crystal	symmetry	case	functional	remark	result
single Re adatom on the W(211) surface	-	-	transition-state theory on PBEsol	the same calculation in r2SCAN+rVV10 missed its lab check on barriers	surface-diffusion hop rate per path, lowest-barrier direction, 25 °C 0.00067 s⁻¹; surface-diffusion hop rate per path, lowest-barrier direction, 100 °C 0.87 s⁻¹; surface-diffusion hop rate per path, lowest-barrier direction, 250 °C 3100 s⁻¹; surface-diffusion hop rate per path, lowest-barrier direction, 400 °C 290000 s⁻¹
Al dopant at the coincident-lattice interphase boundary between Ru(0001) and body-centred cubic Ta(110)	-	A = 0.76 nm² per solute, coincidence lattice of 6:5 surface meshes, azimuthal rotation 19.5°, Ta strained by 0.2% and -1.8%	GGA-PBEsol	not checked against measurements; an idealized interface, with no sites tried inside the Ta	solute segregation energy to the lowest-energy site from a substitutional site in bulk Ru (negative if bound) -0.29 eV
the gas-phase dissociative electron attachment e⁻ + NiCl2(OMe2) → NiCl(OMe2)⁻ (as loosely held pieces) + Cl	-	-	B2GP-PLYP-D3(BJ)//ωB97X-D3(BJ)	not checked against measurements; a ground state's spin is unsure	E$_{th}$ (thermochemical, 0 K) 3.38 eV
the gas-phase reaction SiH2Me2 + HF → SiH2MeF + CH4	-	-	r2SCAN-D4//PBE0-D3(BJ)	not checked against measurements; the barrier from the reactants' complex may be much higher	single-step enthalpy barrier at 298 K from separated reactants 124.1 kJ/mol
ZnCl⁻ formation through loss of neutral OAc in DEA to gaseous ZnCl(OAc)	-	-	PBE0-D3(BJ)//ωB97X-D3(BJ)	not checked against measurements	E$_{th}$ (thermochemical, 0 K) 2.07 eV
Ga(tBu)3 adsorbed on bare Cu(111)	-	coverage 0.67 per nm², intact	r2SCAN+rVV10	-	shortest bond from adsorbate H to surface Cu 2.06 Å; largest Δr(C–H) upon adsorption 0.014 Å; largest Δr(Ga–C) upon adsorption 0.013 Å; largest C-C bond length change upon adsorption -0.012 Å
wurtzite GaN with Sr on 25% of the cation sites and Ge on 25% of the cation sites	-	stress-free, one quasi-random Ga24Sr12Ge12N48 cell	LDA	not checked against measurements; the gap is narrow, which makes responses unsure	low-frequency dielectric constant for E ⊥ c, clamped cell 12.91; static dielectric constant along c at fixed strain 14.22
β-Ga$_{2}$O$_{3}$	C2/m	Mo-on-Ga substitution (Mo$_{Ga}$), Wyckoff position 4i, 4-fold coordinated by O, average bond length 1.85 Å	r²SCAN	-	net atomic charge of Mo from Bader analysis, defect charge state +3 2.77 e; net atomic charge of Mo from Bader analysis, defect charge state +2 2.52 e; net atomic charge of Mo from Bader analysis, defect charge state +1 2.22 e
gaseous MoO(NH2)	-	name: amidooxomolybdenum	PBE0-D3(BJ)//ωB97X-D3(BJ)	not checked against measurements	vertical ionisation energy (VIE) 7.76 eV; adiabatic ionization potential 7.64 eV; E(neutral) − E(anion) with both at the neutral equilibrium geometry 0.65 eV; EA (adiabatic) 0.71 eV; first VDE of the corresponding monoanion 0.71 eV
second transition state in the aqueous cleavage of the Si-Br bond of Si(SiH3)3-Br (a cluster model of silicon after a halogen's etch) by HO2⁻ (keeping its O-O bond)	-	3 further explicit waters, etchant at 1 mol/L, associative path; at this point: Si-Br breaks and H transfer	ωB97M-V/SMD//B3LYP-D4	-	WBI of the Si–Br bond to the leaving group 0.17; IAO partial charge of the central Si 0.41 e; leaving-bromine IAO charge -0.75 e
N_O in a-InGaZnO$_{4}$	-	oxygen position formerly bound to one gallium (1.92 Å) and three zinc atoms (1.94, 1.99, 2.06 Å)	DD-PBE0	a learned potential made the glass; not checked against measurements, and a related check on crystals missed; one site in one model	transition level (-/+) below E$_{c}$ 1.61 eV; transition level (-/+) above E$_{v}$ 1.82 eV
H-covered, 2×2-reconstructed InP(001) surface	-	reaction Ga(CH3)3(g) + H* → Ga(CH3)2* + CH4(g) (exchange with a surface group; the molecule's C atom bonds to the surface group's H atom, and the rest of the molecule stays on the surface) at a surface P atom, one H adsorbed on each dimer, 1.39 nm² slab cell	rev-vdW-DF2//r2SCAN+rVV10	not checked against measurements	barrier height referenced to the adsorbed state 0.91 eV; transition-state energy relative to the separated reactants 0.09 eV; E$_{b}$,rev referenced to the adsorbed products 1.27 eV
Al$_{2}$SiO$_{5}$ (amorphous)	-	one He atom	PBE0-D3(BJ) on r2SCAN+rVV10 geometries	not checked against measurements; a learned potential made the glass; in some cells counted from a lower form of the glass	median diffusion barrier over 5 cells (highest point on the lowest-barrier path through the glass, relative to the lowest-energy site) 0.88 eV
amorphous In-Zn mixed oxide with a molar In-to-Zn ratio of 5:1	-	O atom (bonded to 4 In; 3.28 Å from the defect) at interstitial H (charge +1; as a hydroxyl; nearest metals In at 2.6 Å, In at 2.7 Å, In at 2.7 Å, In at 2.8 Å and In at 3.0 Å)	r²SCAN	not checked against measurements; a learned potential made the glass; without the cell's charged background, about 0.2 eV higher per unit of positive charge; with the core hole its sign may differ	O 1s binding energy shift in the initial-state approximation, relative to the O mean in the pristine film 0.42 eV; O 1s binding energy shift without final-state effects, relative to the same atom in the absence of the defect -0.03 eV
Ni	-	H interstitial migration, path: the lowest for long-range travel	RPBE	this method missed its lab check	lowest principal component of the activation elastic dipole tensor, transition state minus the orientation average of the ground state (positive if the crystal expands) -0.7 eV; middle principal value of the elastic dipole difference between the transition state and the orientational average of the ground state, positive for expansion 2.3 eV; ΔP$_{max}$, largest principal elastic dipole of the transition state after subtracting the orientation-averaged ground-state dipole (positive for dilatation of the crystal) 2.3 eV
surface reaction C5H4(C2H5)* + O* → cyclo[C(CHCH$_{3}$)CHCHCHCH]* + OH* on the (0001) facet of Ru	-	-	r2SCAN+rVV10//rev-vdW-DF2	the same calculation in rev-vdW-DF2 missed its lab check	activation barrier with respect to the separately adsorbed reactants 1.39 eV
hydrogen-free a-SiOC containing 9 at.% carbon (Si$_{42}$C$_{10}$O$_{64}$ cell)	-	one CO2 molecule, energetically preferred site in one glass model, centered 2.97 Å from the nearest atom of the unperturbed network, closest approach O–O at 2.96 Å, guest at rest	r2SCAN+rVV10	the glass is a bond-switching model; for the intact gas, which may also react with the glass	rigid-host harmonic ω$_{max}$ of the guest 2410 1/cm; harmonic vibrational frequency of the guest's 2nd highest mode with the glass atoms frozen 1350 1/cm; harmonic wavenumber ν̃ of the 3rd highest guest mode in a rigid glass matrix 640 1/cm; 4th highest harmonic frequency from the guest-only partial Hessian 640 1/cm; 5th highest harmonic frequency from the guest-only partial Hessian 120 1/cm; 6th highest harmonic frequency from the guest-only partial Hessian 90 1/cm
one Cu atom filling a monovacancy 2.2 Å beneath the Ir(111) surface	-	-	r2SCAN+rVV10 on rescaled rev-vdW-DF2 geometries	the same calculation in rev-vdW-DF2 missed its lab check on pure metals	substitution energy of Cu for Ir relative to bulk Cu and bulk Ir 0.27 eV; impurity segregation energy, E(this site) − E(same site type 4.4 Å deep) -0.35 eV
amorphous In-Ga-Zn oxide (In:Ga:Zn = 10:1:1)	-	O atom (bonded to 4 In; 3.96 Å from the defect) at an O vacancy (charge 0; the missing O was bonded to 4 In; nearest metals In at 1.7 Å, In at 2.3 Å, In at 2.6 Å, In at 2.7 Å and Ga at 3.4 Å)	r²SCAN	not checked against measurements; a learned potential made the glass; it may ionize in a larger cell; with the core hole its sign may differ	O 1s binding energy shift in the initial-state approximation, relative to the O mean in the pristine film 0.33 eV; O 1s binding energy shift without final-state effects, relative to the same atom in the absence of the defect 0.07 eV
amorphous In-Ga mixed oxide with a molar In-to-Ga ratio of 2:1	-	In atom (bonded to 6 O; 3.57 Å from the defect) at interstitial H (charge +1; as a hydroxyl; nearest metals Ga at 2.5 Å, Ga at 2.6 Å, Ga at 2.6 Å, In at 2.8 Å and In at 2.9 Å)	r²SCAN	such values missed their lab check, which had only other elements; a learned potential made the glass; the sign means little, as η is near 1	¹¹⁵In nuclear quadrupole coupling constant (C_Q) -240 MHz; asymmetry η$_{Q}$ of the quadrupole coupling tensor 0.97
ferroelectric orthorhombic HfO$_{2}$	-	Si-on-Hf substitution (Si$_{Hf}$), charge -1, spin 1/2, about C1 symmetry, nucleus: Hf with 7 O at 2.10 to 2.25 Å, 3.28 Å from the atom with the most spin	PBEsol on HSE06 geometries	the electron may be partly the host's own	N↑ − N↓ in the atom's Voronoi cell 0.010 electrons
reaction Rh(Cp)* → Rh* + (Cp)* on Si-terminated MnP-type RhSi(011) (axes b < a < c)	-	-	rev-vdW-DF2	DFT didn't follow the whole path	Rh–C distance in the transition state, breaking bond 2.13 Å; imaginary frequency of the transition state (magnitude, rigid slab) 32 1/cm; q$_{ads}$(TS), net Bader charge -0.78 e; ZPE correction to E$_{a}$,fwd -0.05 eV
gas-phase reaction SnH3Et → SnH4 + C2H4	-	-	CCSD(T)//PBE0-D3(BJ)	not checked against measurements	ΔH(298 K) of reaction 102.6 kJ/mol
(100) HfF$_{4}$ surface	-	reaction Hf* + F* + HBr(g) → HfBr* + HF(g) at a top Hf atom (originally bonded to 6 F), surface area of 1.52 nm² per cell	rev-vdW-DF2//r2SCAN+rVV10	not checked against measurements	ΔE$_{uptake}$ of the ligand 0.27 eV
[Sn(HO$_{2}$)$_{3}$(OH)$_{3}$]2− in water	-	octahedral, singlet, ligand bound by 3 O, protonated at O ×3; ligand, in any protonation state: peroxide	B3LYP-D4/C-PCM with no outer waters	-	internuclear distance between the most positively charged H and the O bonded to it 0.970 Å; ZPE 233.9 kJ/mol; coordination number of tin 6
*CCHCHCHCHC → *CCHCHCCHC + *H on C54-TiSi$_{2}$(111) (Si-terminated)	-	-	rev-vdW-DF2	the surface itself rearranges; the barrier may be far too high, as the path may not begin at the reactant's lowest pose	C–H distance in the transition state, breaking bond 1.54 Å; imaginary frequency of the transition state (magnitude, rigid slab) 974 1/cm; q$_{ads}$(TS), net Bader charge -3.97 e; ZPE correction to E$_{a}$,fwd -0.15 eV
thermal ALD of IrSi on Si-terminated IrSi(011) (b < a < c setting) using sequential Ir(CH$_{2}$CHCH$_{2}$)$_{3}$, SiCl$_{4}$ and H$_{2}$ pulses	-	doses: 10 Pa for 2 s then 100 Pa for 10 s then 100 Pa for 10 s, with 5 s purges	a mean-field microkinetic model on optB88-vdW//rev-vdW-DF2 (worse than guessing on published processes)	this model missed its lab check; growth from the precursor alone may be false; the model has no sink for the precursor's carbon, so any that stays limits growth; unlimited, CVD-like growth from an endless supply of gas, off the film's composition, with solid C favoured	net Ir gain per ALD cycle at a substrate temperature of 300 °C 6.8 atoms/nm²; net Si gain per ALD cycle at a substrate temperature of 300 °C 0.23 atoms/nm²; net Ir gain per ALD cycle at a substrate temperature of 400 °C 120 atoms/nm²; net Si gain per ALD cycle at a substrate temperature of 400 °C 1.0 atoms/nm²
Ti–O bond cleavage in Ti(OH)$_{3}$-OTi(OH)$_{3}$ (a cluster model of TiO$_{2}$) by aqueous NH$_{2}$OH attacking through its O atom	-	1 M etchant, +3 explicit H2O, direct reaction, no adduct formed	ωB97M-V/SMD//B3LYP-D4	this method missed its lab check; includes the metal's uptake of water; the metal may hold too few waters; forms with a further bridge, which can be much lower, were left out	ΔE$_{el}$(separated reactants → reactant complex) -80.4 kJ/mol; electronic energy of the transition state relative to the separated reactants (Ti-O forms and Ti-O breaks) -40.7 kJ/mol; product complex (PC) electronic energy relative to infinitely separated reactants -43.6 kJ/mol
Zr-substituted polar orthorhombic HfO$_{2}$ (25% of cation sites) with plane-by-plane dopant filling of adjacent cation planes normal to the Pca2_1 c axis	-	relaxed lattice, Hf$_{24}$Zr$_{8}$O$_{64}$ simulation cell	HSE	not checked against measurements	direction-averaged optical permittivity 4.49
polar orthorhombic (Pca21) Hf0.5Zr0.5O2 with Ca on 3.12% of the cation sites, compensating vacancies on 1.56% of the O sites and uncompensated vacancies on 3.12% of the O sites	-	stress-free, one quasi-random Zr16Hf15CaO61 cell, single domain, axis 1 the long one and 3 along the polarization as counted from fluorite	GGA-PBEsol	not checked against measurements	33 component of the piezoelectric stress tensor e -1.16 C/m²; 31 component of the piezoelectric stress tensor e -1.00 C/m²; 32 component of the piezoelectric stress tensor e -1.28 C/m²; 15 component of the piezoelectric stress tensor e -0.04 C/m²; 24 component of the piezoelectric stress tensor e 0.76 C/m²
gas-phase reaction Sc(Me-amd)3 → Sc(CH3NC(CH3)NCH2)(Me-amd) + HMe-amd	-	HMe-amd: N,N'-dimethylacetamidine, Me-amd: N,N'-dimethylacetamidinate	transition-state theory on ωB97M-V//PBE0-D3(BJ) with Lindemann falloff	this method missed its lab check on main-group rates; the saddle lies below the separated products; a bond opens before this saddle, over an unknown barrier	log10(k$_{max}$ / s⁻¹) at 300 °C in 100 Pa N$_{2}$, with k$_{max}$ an upper bound on the rate constant -9.1
Mo$_{3}$Al	Pm-3n	Al self-interstitial (Al$_{i}$)	PBEsol + defect scattering theory	not checked against measurements; a host atom left its site as it relaxed; another form may be the real one	dρ_0/dc (c → 0) 52.3 μΩ cm per at.%